| formula | case | method | shortest Al–Ru interatomic distance involving the solute [Å] | atoms-in-molecules (AIM) charge of the Al solute atom [e] | Voronoi polyhedral volume of the Al solute atom [Å³] |
|---|---|---|---|---|---|
| Al at the (21-31) twin boundary in hcp Ru | most stable site, one solute atom per 0.93 nm² | r2SCAN | 2.43 | 2.00 | 14.1 |